Task: estimate the DFT-LDA result for Ni₃Te₄ in R3̄m, no. 166.
Answer: electronic DOS in a window of about ±0.2 eV centered on the Fermi energy 0.685 states/eV per atom

Task: estimate the GGA-PBEsol result for NbPtCu₄ in F4̄3m, no. 216.
Answer: V/N 12.8 Å³/atom